DFT results

Ag2CdPbTe4 in I-42m by DFT-r2SCAN (remark: without LO-TO splitting) => highest zone-center phonon frequency 142 cm-1